PET-MAD-S 1.6 (machine-learned potential) run on CaRh2Al2 (100) surface (space group No. 127), 11.1 Å film finished: surface energy per unit area = 1.90 J/m2
HSE06 run on Ca2PdAu (010) surface (space group No. 11), 8.9 Å film (remark: doubtful: it includes the strain energy of another functional's geometry) finished: surface energy per unit area = 0.79 J/m2